Simulation summary

Q: What does DFT (r2SCAN) give for Pd3Bi in P6_3/mmc?
A: The colour CIELAB (L*) is 82, the colour CIELAB (a*) is 2, the colour CIELAB (b*) is 2 and the colour CIELAB (C*) is 3.